Simulation summary

- gaseous ZrCl2(NEtMe), name: dichloro(ethylmethylamido)zirconium: binary-encounter-Bethe (BEB) theory on G0W0 levels//ωB97X-D3(BJ) (remark: not checked against measurements) maximum total electron ionization cross section σ_max 23.1 Å², electron ionization (EI) cross-section peak energy 70 eV
- a 2-atom Zn cluster on Ta(110), lowest form found, unreacted with the surface: r²SCAN+rVV10 (remark: this method missed its lab check) cluster binding energy per atom vs. separated adatoms on the surface (positive = bound) 0.04 eV, detachment energy of one atom to an isolated adatom 0.07 eV, formation energy per atom relative to the bulk metal -0.32 eV, per-atom atomization energy of the supported cluster, to free atoms and the bare surface 2.01 eV
- Al2O3 (bulk) (space group R-3c), etch reaction 1/2 Al2O3(s) + 3 HCl(g) + DME(g) → AlCl3(DME)(g) + 1.5 H2O(g) (DME = 1,2-dimethoxyethane): RPBE//r²SCAN+rVV10 (remark: only r2SCAN+rVV10 has a lab check's verdict) overall reaction energy, normalised to the number of atoms removed -0.30 eV
- amorphous In-Zn oxide (In:Zn = 2:1), Zn atom (bonded to 5 O; 3.78 Å from the defect) at an O vacancy holding one H (charge -1; as H on metal; the missing O was bonded to 2 In and 2 Zn; nearest metals Zn at 2.1 Å, Zn at 2.2 Å, In at 2.5 Å, In at 2.5 Å and In at 3.2 Å): DFT (r2SCAN) (remark: such values missed their lab check; a learned potential made the glass; the structure isn't a minimum in HSE06; it may ionize in a larger cell; metals trap two of the electrons, and in HSE06 such forms are almost never as stable as charge +1; includes a lasting rearrangement of the glass) C_Q (e²qQ/h) of ⁶⁷Zn 16.7 MHz, asymmetry η_Q of the quadrupole coupling tensor 0.69
- transition state of the gas-phase ligand exchange Ir(acac)(cod) + AlI3 → Ir(cod)I + Al(acac)I2, singlet path, step 1 of 2; acac: acetylacetonate, cod: 1,5-cyclooctadiene: ωB97X-D3(BJ) Al–O distance (bond formed in the reaction) 2.13 Å, Mayer bond order of the Al–O bond formed in the reaction 0.33
- amorphous Ga-Zn oxide (Ga:Zn = 1:2), Zn atom (bonded to 3 O and 1 H; to 4 O without the defect; 1.99 Å from the defect) at an O vacancy holding two H (charge 0; as two H on metals; the missing O was bonded to 1 Ga and 3 Zn; nearest metals Ga at 1.7 Å, Zn at 2.2 Å, Zn at 2.4 Å, Zn at 2.5 Å and Zn at 3.3 Å): LAK on r²SCAN geometries (remark: such values missed their lab check; a learned potential made the glass; includes a lasting rearrangement of the glass) C_Q (e²qQ/h) of ⁶⁷Zn 43.8 MHz
- BHCl2(a) → BHCl(a) + Cl(a) on the Rh(100) facet: rev-vdW-DF2 (remark: not checked against measurements) reaction energy with each species adsorbed separately -0.58 eV
- titanium-doped HfO2 in the polar Pca2_1 phase, Ti on 12.5% of cation sites, epitaxially strained to the (001) plane of the polar phase at -2% biaxial strain, in its own lowest-energy orientation, single Hf28Ti4O64 SQS: r²SCAN+rVV10 effective coordination number of titanium 6.0, average bond length l_av of Ti 2.014 Å, effective coordination number of hafnium 6.7, average bond length l_av of Hf 2.125 Å, effective coordination number of oxygen 3.3, average bond length l_av of O 2.107 Å
- MgZnO2 (Pmc21) with F on 3.12% of the O sites (1.3×10²¹ cm⁻³), ordered alloy, periodic array of neutral dopants, site beside 2 Mg and 2 Zn, at the undoped r2SCAN lattice, site symmetry m, no spin-orbit coupling: TASK on r²SCAN geometries (remark: the same calculation in HSE06 missed its lab check; another form is close in energy, and other methods may prefer it) m*_opt along a (rigid-band model of the undoped host at the same electron density) 0.502 m₀, conductivity effective mass along b for the undoped host with rigid bands filled to the same electron concentration 0.531 m₀, c-axis optical effective mass of the undoped host at the same electron density in the rigid-band approximation 0.513 m₀
- (100) surface of HfF4, ligand transfer F* + BF2Cl → Cl* + BF3, which hands Cl to a top Hf atom (originally bonded to 6 F), surface unit cell of 1.52 nm²: r²SCAN+rVV10 (remark: not checked against measurements) energy of the deepest minimum found relative to the separated reactants -1.36 eV, energy change from the most tightly bound state found to the separated products 0.95 eV
- Ti diffusion along the Σ7 (21-30)[0001] symmetric tilt grain boundary in hcp Ru: DFT (PBEsol) (remark: the same calculation in r2SCAN missed its lab check; may depend on the cell's width) activation energy for diffusion along [0001] (including any defect formation energy) 2.94 eV, activation energy difference relative to bulk diffusion, along the easiest direction -2.39 eV, effective boundary activation energy with segregation, Q_gb + E_seg, minus the bulk activation energy (lowest-Q direction) -3.42 eV
- trimolybdenum silicide (Mo3Si) (space group Pm-3n), vacancy-mediated migration of Na, substitutional on the Mo site, paired with a Mo vacancy, chemical potentials limited by the elemental phases or spontaneous vacancy formation, competing compounds neglected: DFT (r2SCAN) (remark: this method missed its lab check; diffusion in real samples may be far faster) E_a for diffusion, equilibrium c_v, Mo-rich 4.76 eV, E_a for diffusion, equilibrium c_v, Si-rich 4.32 eV
- Mg diffusion along the Σ9 (221)[1-10] STGB in fcc Cu: DFT (PBEsol) (remark: the same calculation in r2SCAN missed its lab check) activation energy for diffusion along [1-10] (including any defect formation energy) 0.88 eV, activation energy for diffusion along [11-4] (including any defect formation energy) 1.37 eV
- diamond-cubic Ge (space group Fd-3m), Bi on Ge's site next to C on Ge's site, at the measured lattice, charge 0, spin 1/2, about C3v symmetry, nucleus: C with 3 Ge at 2.03 to 2.04 Å and 1 Bi at 2.56 Å, part of the defect and with the most spin: hybrid DFT (HSE06) ¹³C hyperfine A-tensor eigenvalue closest to zero 151 MHz, intermediate-magnitude principal value of the ¹³C hyperfine tensor 151 MHz, ¹³C hyperfine principal value A_zz (largest in magnitude) 246 MHz, core polarisation term of the ¹³C isotropic HFCC -36.8 MHz
- α-cristobalite SiO2(101) surface with 4.9 single silanol groups per nm², band of the bend of OH bonded to Si (mixed with the Si-O stretch of OH bonded to Si; motion of the slab's own bonds; 5 modes per cell) at the reacting site after the step O-MoOCl3* + NH3 → O-MoOCl2(NH2)* + HCl (earlier: MoOCl4 binds at O-H and loses Cl as HCl), 1.6 nm² supercell: r²SCAN+rVV10 (remark: the product may have lower forms) assigned motion's contribution to the vibrational band 59 %
- a free-standing (-111) film of 6 cation layers cut from monoclinic (P21/c) Hf0.5Zr0.5O2, Hf and Zr in alternate planes, with 2 H2O taken up on each face per 44 Å² cell: one-shot HSE06 on r²SCAN+rVV10 orbitals and geometries (remark: not checked against measurements; sensitive to the arrangement of H; the k-mesh can miss a band edge) ionisation potential referenced to the higher of the two faces' vacuum levels 7.32 eV, ionisation potential referenced to the lower of the two faces' vacuum levels 7.28 eV, electron affinity of the surface with the higher vacuum level 1.82 eV, electron affinity relative to the lower of the film's two vacuum levels 1.78 eV, theoretical bandgap energy (counting any surface states) 5.49 eV
- O-vacancy–2H complex near the interface of a HfO2 overlayer on Si(001), interface 1 (upper Si(001) against HfO2) + 6.5 Å into a-HfO2: HISS (remark: one site in one model; a lower structure may be missing; not checked against measurements) E_b relative to 2 free H atoms (positive if bound), at fixed charge q = +2 5.57 eV, dissociation energy into 2 free H atoms, Fermi level at the VBM of Si 5.57 eV, energy gained on binding 2 isolated hydrogen atoms, Fermi level at mid-gap of Si 5.57 eV
- MgO (space group Fm-3m), Na on Mg's site next to Ti on Mg's site, charge 0, spin 1/2, about Cs symmetry, nucleus: O with 4 Mg at 2.02 to 2.15 Å, 1 Ti at 2.05 Å and 1 Na at 2.23 Å, 2.05 Å from the atom with the most spin: hybrid DFT (HSE06) ¹⁷O principal hyperfine coupling constant (smallest in magnitude) 4.99 MHz, ¹⁷O principal hyperfine coupling constant (middle by magnitude) 5.95 MHz, largest-magnitude principal value of the ¹⁷O hyperfine tensor -6.71 MHz, core contribution to the ¹⁷O Fermi contact term 1.68 MHz
- BAs (F-43m) with 6.25% of the As atoms replaced by C (2.3×10²¹ cm⁻³), neutral dopants arranged periodically, fixed undoped r2SCAN cell, without spin-orbit interaction: DFT (r2SCAN) (remark: not checked against measurements) impurity potential seen by holes 0.52 eV from E_V at a crystal momentum transfer of 0.93 Å⁻¹ (rms matrix element × V_cell) 27 eV Å³
- aluminum nitride (AlN), C–Be defect pair (C(N)–Be(Al)), charge -1, spin 1/2, about C3v symmetry, nucleus: Al with 4 N at 1.89 to 1.93 Å, 2.94 Å from the atom with the most spin: hybrid DFT (HSE06) (remark: the isotropic part lacks core polarization) a_iso(²⁷Al) -1.45 MHz, ²⁷Al dipolar hyperfine coupling b (A_∥ = a_iso + 2b) 0.46 MHz
- (N2)_i in a-GaZnO (Ga:Zn = 5:1), E_F = E_CBM, with respect to N2(g): DD-PBE0 (remark: a learned potential made the glass; not checked against measurements; without dispersion) site-to-site standard deviation of the formation energy E_f in the 0 charge state (sites beside voids) 0.35 eV
- Ga-Zn-O in the amorphous phase (Ga:Zn at. ratio 2:1), O atom (bonded to 3 Ga; 3.04 Å from the defect) at an O vacancy (charge +2; the missing O was bonded to 3 Ga; nearest metals Ga at 2.5 Å, Ga at 3.3 Å, Zn at 3.3 Å, Zn at 3.4 Å and Ga at 3.5 Å): DFT (r2SCAN) (remark: not checked against measurements; a learned potential made the glass; includes a lasting rearrangement of the glass; without the cell's charged background, about 0.2 eV higher per unit of positive charge; with the core hole its sign may differ) initial-state O 1s binding energy relative to the average for oxygen in the defect-free film 0.36 eV, change in the atom's initial-state O 1s binding energy on introducing the defect 0.35 eV
- one C guest atom on a free-standing graphene sheet with a one-ring, six-atom pore whose 6 pore-edge carbons each hold one H: RPBE-D3(0) on r²SCAN+rVV10 geometries (remark: r2SCAN+rVV10 missed the one such barrier measured; a lower site may be missing; only between two bound sites, not for getting free; leaving the opening costs more; changing places with one of the sheet's atoms may be far easier; partly strain, at r2SCAN+rVV10's lattice constant) permeation barrier across the sheet relative to the landing site 1.86 eV
- oxygen vacancy in amorphous indium–silicon–zinc oxide (In:Si:Zn atomic ratio 3:1:2), site-averaged: HSE06 (relaxed in HSE06) (remark: a learned potential made the glass; probably too shallow; leaves out levels buried in the valence band, so may be too shallow; some of its traps are shallow in r2SCAN, and may ionise in a larger cell) filled Kohn-Sham defect level relative to the conduction band minimum, charge 0 -1.34 eV